Task: estimate the G0W0 with spin-orbit coupling result for trigonal Ca2Sn2S3I2 (space group P-3m1, trigonal).
Answer: calculated VBM–CBM gap 1.50 eV

Task: estimate the DFT-HSE06 result for monoclinic Rb2ZnTe3 (space group C2/m, monoclinic).
Answer: calculated VBM–CBM gap 1.81 eV